Computed values

Task: estimate the PBEsol on r2SCAN+rVV10 geometries result for the perovskite phase of SrSnO₃ ((001) thin film at a biaxial misfit strain of +3%, Pnma symmetry, a ≤ b in pseudocubic notation) (remark: not checked against measurements).
Answer: a-axis Born effective charge averaged over the Sr atoms 2.56 e, site-averaged b-axis Born effective charge of strontium 2.56 e, mean Z*cc(Sr) 2.46 e, a-axis Born effective charge averaged over the Sn atoms 4.37 e, site-averaged b-axis Born effective charge of tin 4.37 e and mean Z*cc(Sn) 4.21 e

Task: estimate the PBEsol on r2SCAN+rVV10 geometries result for Si-substituted perovskite SrHfO₃ (1 Si on Hf sites per 8 formula units) (fully relaxed, R3̄, pseudocubic setting, a ≤ b ≤ c) (remark: not checked against measurements).
Answer: a-axis Born effective charge averaged over the Sr atoms 2.54 e, site-averaged b-axis Born effective charge of strontium 2.54 e, mean Z*cc(Sr) 2.54 e, a-axis Born effective charge averaged over the Hf atoms 5.66 e, site-averaged b-axis Born effective charge of hafnium 5.66 e and mean Z*cc(Hf) 5.66 e

Task: estimate the PBEsol on r2SCAN+rVV10 geometries result for Ca-substituted perovskite SrTiO₃ (4 Ca on Sr sites per 8 formula units) (one quasi-random cell, (001) film at -2% biaxial strain, space group P42mc, pseudocubic axes a ≤ b) (remark: not checked against measurements; for one orientation of the dopants).
Answer: a-axis Born effective charge averaged over the Sr atoms 2.45 e, site-averaged b-axis Born effective charge of strontium 2.45 e, mean Z*cc(Sr) 2.77 e, a-axis Born effective charge averaged over the Ca atoms 2.59 e, site-averaged b-axis Born effective charge of calcium 2.59 e and mean Z*cc(Ca) 2.51 e

Q: What does PBEsol on r2SCAN+rVV10 geometries give for perovskite SrTiO3 ((110) film clamped to the lattice of SrRuO3, space group Cc, pseudocubic axes a ≤ b) (remark: not checked against measurements; its symmetry isn't settled)?
A: The a-axis Born effective charge averaged over the Sr atoms is 2.54 e, the site-averaged b-axis Born effective charge of strontium is 2.54 e, the mean Z*cc(Sr) is 2.55 e, the a-axis Born effective charge averaged over the Ti atoms is 7.12 e, the site-averaged b-axis Born effective charge of titanium is 7.12 e and the mean Z*cc(Ti) is 6.95 e.

Task: estimate the PBEsol on r2SCAN+rVV10 geometries result for Sn-substituted perovskite SrTiO₃ (4 Sn on Ti sites per 8 formula units) (Cc (No. 9), one stress-free SQS cell, pseudocubic setting with a ≤ b ≤ c) (remark: not checked against measurements).
Answer: a-axis Born effective charge averaged over the Sr atoms 2.49 e, site-averaged b-axis Born effective charge of strontium 2.58 e, mean Z*cc(Sr) 2.58 e, a-axis Born effective charge averaged over the Ti atoms 6.35 e, site-averaged b-axis Born effective charge of titanium 6.10 e and mean Z*cc(Ti) 6.10 e

Q: What does PBEsol on r2SCAN+rVV10 geometries give for Ruddlesden-Popper Sr₂TiO₄ with Ti-site Zr substitution (x = 1/4 per formula unit) (P4/m symmetry, relaxed to zero stress, a ≤ b along the ideal RP parent axes) (remark: not checked against measurements)?
A: The a-axis Born effective charge averaged over the Sr atoms is 2.37 e, the site-averaged b-axis Born effective charge of strontium is 2.37 e, the mean Z*cc(Sr) is 2.74 e, the a-axis Born effective charge averaged over the Zr atoms is 6.43 e, the site-averaged b-axis Born effective charge of zirconium is 6.43 e and the mean Z*cc(Zr) is 4.94 e.

Q: What does PBEsol on r2SCAN+rVV10 geometries give for Ruddlesden-Popper Sr5Ti4O13 ((001) film at +1% biaxial strain, space group Cmc21, the ideal Ruddlesden-Popper cell's axes a ≤ b) (remark: not checked against measurements; its symmetry isn't settled)?
A: The a-axis Born effective charge averaged over the Sr atoms is 2.49 e, the site-averaged b-axis Born effective charge of strontium is 2.49 e, the mean Z*cc(Sr) is 2.65 e, the a-axis Born effective charge averaged over the Ti atoms is 6.85 e, the site-averaged b-axis Born effective charge of titanium is 6.85 e and the mean Z*cc(Ti) is 6.47 e.

Task: estimate the PBEsol on r2SCAN+rVV10 geometries result for perovskite-type SrHfO₃ with 2 Sc on the Hf sublattice and 1 vacancy on the O sublattice per 8 formula units (lowest in energy of the configurations tested, no applied stress, space group Pm, referred to pseudocubic axes a ≤ b ≤ c) (remark: not checked against measurements).
Answer: a-axis Born effective charge averaged over the Sr atoms 2.53 e, site-averaged b-axis Born effective charge of strontium 2.45 e, mean Z*cc(Sr) 2.50 e, a-axis Born effective charge averaged over the Hf atoms 5.71 e, site-averaged b-axis Born effective charge of hafnium 5.60 e and mean Z*cc(Hf) 5.58 e

Task: estimate the PBEsol on r2SCAN+rVV10 geometries result for perovskite SrTiO₃:La,Al (1 La_Sr + 1 Al_Ti per 4 f.u.) (lowest-energy arrangement identified, (110) epitaxial film, biaxial misfit strain +2%, P1, apc ≤ bpc) (remark: not checked against measurements; for one orientation of the dopants).
Answer: a-axis Born effective charge averaged over the Sr atoms 2.57 e, site-averaged b-axis Born effective charge of strontium 2.52 e, mean Z*cc(Sr) 2.65 e, a-axis Born effective charge averaged over the La atoms 4.13 e, site-averaged b-axis Born effective charge of lanthanum 4.39 e and mean Z*cc(La) 4.30 e

Q: What does PBEsol on r2SCAN+rVV10 geometries give for perovskite SrTiO₃:Zn,La (1 Zn_Ti + 2 La_Sr per 8 f.u.) (most stable configuration found, fully relaxed, P1 symmetry, pseudocubic a ≤ b ≤ c) (remark: not checked against measurements)?
A: The a-axis Born effective charge averaged over the Sr atoms is 2.58 e, the site-averaged b-axis Born effective charge of strontium is 2.55 e, the mean Z*cc(Sr) is 2.66 e, the a-axis Born effective charge averaged over the La atoms is 4.01 e, the site-averaged b-axis Born effective charge of lanthanum is 4.40 e and the mean Z*cc(La) is 4.21 e.

Task: estimate the PBEsol on r2SCAN+rVV10 geometries result for a (001) superlattice of perovskite SrTiO3 and CaTiO3 (1 and 1 cation planes in turn, stress-free, space group Pmc21, pseudocubic axes a ≤ b) (remark: not checked against measurements).
Answer: a-axis Born effective charge averaged over the Sr atoms 2.53 e, site-averaged b-axis Born effective charge of strontium 2.53 e, mean Z*cc(Sr) 2.51 e, a-axis Born effective charge averaged over the Ca atoms 2.51 e, site-averaged b-axis Born effective charge of calcium 2.51 e and mean Z*cc(Ca) 2.43 e

Q: What does PBEsol on r2SCAN+rVV10 geometries give for a perovskite SrTiO₃/LaAlO₃ (001) superlattice (P4bm phase, stress-free 2/2 cation-layer sequence, a ≤ b along the pseudocubic axes) (remark: not checked against measurements)?
A: The a-axis Born effective charge averaged over the Sr atoms is 2.53 e, the site-averaged b-axis Born effective charge of strontium is 2.53 e, the mean Z*cc(Sr) is 2.72 e, the a-axis Born effective charge averaged over the La atoms is 4.38 e, the site-averaged b-axis Born effective charge of lanthanum is 4.38 e and the mean Z*cc(La) is 4.41 e.

Q: What does PBEsol on r2SCAN+rVV10 geometries give for the RP-type layered perovskite Sr₂HfO₄ ((001) thin film, +2% in-plane biaxial strain, P42/ncm, ideal Ruddlesden-Popper setting with a ≤ b) (remark: not checked against measurements)?
A: The a-axis Born effective charge averaged over the Sr atoms is 2.35 e, the site-averaged b-axis Born effective charge of strontium is 2.35 e, the mean Z*cc(Sr) is 2.62 e, the a-axis Born effective charge averaged over the Hf atoms is 5.58 e, the site-averaged b-axis Born effective charge of hafnium is 5.58 e and the mean Z*cc(Hf) is 4.94 e.

Task: estimate the PBEsol on r2SCAN+rVV10 geometries result for the perovskite phase of SrTiO₃ (epitaxial (111) film, 0% in-plane biaxial strain, R3c symmetry, axes apc ≤ bpc ≤ cpc) (remark: not checked against measurements; its symmetry isn't settled).
Answer: a-axis Born effective charge averaged over the Sr atoms 2.55 e, site-averaged b-axis Born effective charge of strontium 2.55 e, mean Z*cc(Sr) 2.55 e, a-axis Born effective charge averaged over the Ti atoms 7.18 e, site-averaged b-axis Born effective charge of titanium 7.16 e and mean Z*cc(Ti) 7.16 e

Task: estimate the PBEsol on r2SCAN+rVV10 geometries result for the RP-type layered perovskite Sr₂TiO₄ ((001) thin film, +0.5% in-plane biaxial strain, I4/mmm, ideal Ruddlesden-Popper setting with a ≤ b) (remark: not checked against measurements).
Answer: a-axis Born effective charge averaged over the Sr atoms 2.37 e, site-averaged b-axis Born effective charge of strontium 2.37 e, mean Z*cc(Sr) 2.72 e, a-axis Born effective charge averaged over the Ti atoms 6.97 e, site-averaged b-axis Born effective charge of titanium 6.97 e and mean Z*cc(Ti) 5.20 e

Task: estimate the PBEsol on r2SCAN+rVV10 geometries result for perovskite SrTiO₃:La,Al (1 La_Sr + 1 Al_Ti per 8 f.u.) (one quasirandom arrangement, vanishing stress tensor, sp. gr. P1, pseudocubic directions labeled so that a ≤ b ≤ c) (remark: not checked against measurements).
Answer: a-axis Born effective charge averaged over the Sr atoms 2.57 e, site-averaged b-axis Born effective charge of strontium 2.57 e, mean Z*cc(Sr) 2.57 e, a-axis Born effective charge averaged over the La atoms 4.03 e, site-averaged b-axis Born effective charge of lanthanum 4.23 e and mean Z*cc(La) 4.30 e